First-principles data

Si: the Si(001) surface with 2 F and 2 O added, structure 44c237 / our DFT code (PBEsol) / relative energy (starting structure = 0): -1.73 eV
Mg-doped GaAs (1×10¹³ cm⁻³) under +0.44% strain / VASP (r²SCAN) (remark: the next with an even envelope) / energy difference between the ground state and the next level: 15.3 meV